Simulation summary

* TaCo4Al5 (space group P4/mmm): DFT (PBEsol) incompressibility 186 GPa
* Y2InTaO7 (space group Ama2): MACE-MPA-0 (machine-learned potential) incompressibility 131 GPa
* MgCdZn2Te4 (space group P3m1): DFT (PBEsol) incompressibility 43 GPa
* ordered Mo0.5W1.5Nb (space group P4/mmm): PET-MAD-S 1.6 (machine-learned potential) incompressibility 178 GPa